Calculated properties

[ωB97M-V on a saddle from the learned potential OrbMol-v2] gas-phase proton-transfer reaction PtHF5 + H2 → PtH2F4 + HF (remark: not checked against measurements; DFT didn't confirm this saddle; a species has a lower, rearranged form; strong spin-orbit coupling is left out): E(TS1) − E(separated reactants), triplet path, step 1 of 2 = 4.1 kJ mol⁻¹
[r2SCAN-D4 on a saddle from the learned potential OrbMol-v2] gas-phase ligand exchange PtH2(CH3)Cp + AlH3 → PtH3Cp + AlH2(CH3) (remark: not checked against measurements; DFT didn't confirm this saddle): electronic energy of the transition state for step 2 of 2 on the singlet pathway relative to the separated reactants = -43.2 kJ mol⁻¹
[ωB97M-V on a saddle from the learned potential OrbMol-v2] ligand exchange Mo(N(CH3)2)4(g) + SiH2I2(g) → Mo(N(CH3)2)3I(g) + SiH2IN(CH3)2(g) (remark: not checked against measurements; DFT didn't confirm this saddle): electronic energy of the transition state for step 1 of 2 on the singlet pathway relative to the separated reactants = -10.4 kJ mol⁻¹
[PBE0-D3(BJ) on a saddle from the learned potential OrbMol-v2] formation of Ni(SiH2Cl)Cl3 from NiCl2 and SiH2Cl2 by gas-phase oxidative addition (remark: not checked against measurements; DFT didn't confirm this saddle): electronic energy of the transition state with respect to the separated reactants, triplet pathway = 187.7 kJ mol⁻¹, transition-state electronic energy relative to the separated reactants (quintet path) = 394.9 kJ/mol